At the PET-OMat-S (machine-learned potential) level, a two-dimensional structure of Cd4I3Br3Cl2 (remark: doubtful: the cell and its end members may not have kept one structure) shows an alloy formation energy referenced to the corresponding Cd2I3Cl and Cd2Br3Cl sheets of 1.459 meV atom⁻¹. At the revPBE level, TiSiC2 (11-20) (space group P3m1) (8.0 Å film) shows a calculated VBM–CBM gap of 0.80 eV. According to BLYP, the (11-20) surface of BaAl2P2 (space group P63/mmc) (6.0 Å film) has a VBM depth below vacuum of 2.55 eV. According to DFT-PBE, WNb (010) (space group Cmmm) (11.2 Å film) has a work function of 4.61 eV. At the DFT-PBE level, Zn4CdS3Te2 (space group R3m) shows a calculated VBM–CBM gap of 0.33 eV. At the PET-OMAD-S (machine-learned potential) level, the (110) surface of gamma-TiAl (space group P4/mmm) (17.9 Å film) shows a surface formation energy of 1.79 J/m². According to DFT (LDA), YSbI6 (space group R3) has a calculated minimum direct band gap of 2.575 eV. According to DFT-PBEsol, Au substituting for Pd in Sn2CuPdAg4 (space group Pm) (1 in 4) has a substitutional energy of 0.51 eV. At the DFT-PBE level, Si4Ge3Sn (space group P3m1) shows a D(E) averaged from about 0.4 eV below to about 0.4 eV above EF of 0.079 states/eV per atom. At the DFT-PBEsol level, Si8C7Ge (space group Pm) shows a unit-cell parameter a of 5.530 Å, a b-axis length of 3.132 Å, a c-axis lattice parameter of 10.49 Å and a β (conventional cell) of 90.14 deg. At the DFT (LDA) level, a (001) slab of TiSi2 (about 8 Å thick, with Ta for the outermost Ti) shows a D(E) averaged from about 0.2 eV below to about 0.2 eV above EF of 0.712 states/eV per atom. According to WC, the (100) surface of FeCoNi (space group I4mm) (6.1 Å film) (remark: doubtful: it includes the strain energy of another functional's geometry) has a surface formation energy of 3.10 J/m². According to DFT (r2SCAN), a neutral Zr-site vacancy (next to 4 C and 2 N) in Zr2CN (space group P4/mmm) (32-atom cell, from the pure elements) has a formation enthalpy of 6.35 eV. According to rVV10, a sheet of AuHO2 (space group Pmn21) (2 layers) has a geometric thickness (center to center of the outermost atoms) of 4.585 Å and a mean interlayer distance of 3.374 Å. At the PET-OMat-S (machine-learned potential) level, the (001) surface of PdSe2 (space group Pa-3) (6.2 Å film) shows a surface formation energy of 0.20 J/m². According to DFT-PBE, the (001) surface of TaSi2 (space group I4/mmm) (4.1 Å film) (remark: doubtful: it includes the strain energy of another functional's geometry) has a surface formation energy of 2.01 J/m². At the AM05 level, a neutral O-site vacancy in MgSc2O4 (space group Fd-3m) (28-atom cell) shows a calculated largest energy gap near the Fermi level of 2.590 eV and a calculated E_LUMO − E_HOMO of 0.899 eV. According to DFT-PBE, the (110) surface of zinc-blende GaAs (space group F-43m) (10.0 Å film) has a calculated minimum direct band gap of 1.125 eV. When bulk GaAs (F-43m) is measured, the band gap is 1.4 eV (300 K). At the DFT-PBEsol level, In2MgSb (010) (space group Cm) (10.3 Å film) shows a work function of 4.17 eV. At the MACE-MPA-0 (machine-learned potential) level, Ti2Cr2AgCuS8 (space group Imm2) shows a V/N of 18.7 Å^3/atom. According to DFT-PBE, AlSc2YN4 (space group Cmmm) has a crystal density of 4.696 g/cc, an average nearest-neighbor distance of 2.216 Å, a unit-cell parameter a of 6.355 Å, a b-axis length of 9.126 Å, a c-axis lattice parameter of 3.193 Å and a mean bond length at the Sc site for 6-fold coordination of 2.264 Å. According to hybrid DFT (HSE06), a two-dimensional structure of BiSbTe3 has a calculated largest energy gap near the Fermi level of 1.212 eV and a calculated E_LUMO − E_HOMO of 1.212 eV. At the HSE06@PBE level, Ge substituting for Si in ZnSiN2 (space group R3m) (1 in 7) shows a calculated largest energy gap near the Fermi level of 1.896 eV and a calculated E_LUMO − E_HOMO of 1.896 eV. At the rigid-ion Morse (force field) level, Ti4CaSrBa2O12 (space group I4/mmm) shows a Debye temperature from elastic constants of 592.4 K.